Calculated properties

Task: estimate the r²SCAN+rVV10//rev-vdW-DF2 result for the reaction CH3CH(CH3)O* → CH3C(CH3)O* + H* on Cu(111) (remark: the same calculation in rev-vdW-DF2 missed its lab check).
Answer: energy barrier for the surface reaction from the adsorbed initial state 1.18 eV

Q: What does RPBE//rev-vdW-DF2 give for *CH3N(CH2)CH2CH2N(CH3)CH3 → *CH3N(CH)CH2CH2N(CH3)CH3 + *H on the Al/Ni-terminated NiAl(110) facet?
A: The energy barrier for the surface reaction from the adsorbed initial state is 0.88 eV.